At the r2SCAN+rVV10 level, an unsupported (110) slab of rutile TiO₂ (space group P42/mnm) containing 4 cation layers (2×1 cell (38 Å²), 1 O on each side, each exchanged for 2 Cl) (remark: not checked against measurements; the k-mesh can miss a band edge) shows an electron affinity (from the bulk band edge, mean of both faces) of 5.93 eV.

At the one-shot HSE06 on r2SCAN+rVV10 orbitals and geometries level, a free-standing (110) slab of polar orthorhombic (Pca21) ZrO₂ with 8 cation layers (polar axis along c, each face with 1 × (2 N substituted for 3 O) per 37 Å² surface cell) (remark: not checked against measurements; the k-mesh can miss a band edge) shows an electron affinity (from the bulk band edge, mean of both faces) of 0.70 eV.

At the r2SCAN+rVV10 level, a free-standing (101) slab of polar orthorhombic (Pca21) Hf₀.₅Zr₀.₅O₂ with 8 cation layers (polar axis c, Hf and Zr in alternate planes, with 1 × (O replaced by N on the positive face and H⁺ added on the negative face) per 37 Å² cell) (remark: not checked against measurements; sensitive to the arrangement of H; the k-mesh can miss a band edge) shows an electron affinity (polarization's positive face) of 2.48 eV.

At the r2SCAN+rVV10 level, an unsupported (011) nanosheet comprising 8 cationic layers of m-HfO₂ (P21/c) (with 1 × (3 O → 2 N) substitution on each surface per 37 Å² cell) (remark: not checked against measurements; the k-mesh can miss a band edge) shows an electron affinity (from the bulk band edge, mean of both faces) of 0.79 eV.